First-principles data

Q: What does r2SCAN meta-GGA give for an O atom (bonded to 2 Ga and 2 Zn; 2.74 Å from the defect) at an O vacancy holding one H (charge +1; as H on metal; the missing O was bonded to 2 Ga and 1 Zn; nearest metals Ga at 1.7 Å, Zn at 2.0 Å, Ga at 2.5 Å, Zn at 2.9 Å and Ga at 3.1 Å) in amorphous GaZnO_x (Ga/Zn = 2/1) (remark: such values missed their lab check; a learned potential made the glass; includes a lasting rearrangement of the glass)?
A: The NQCC C_Q for ¹⁷O is -4.07 MHz and the η (EFG) is 0.39.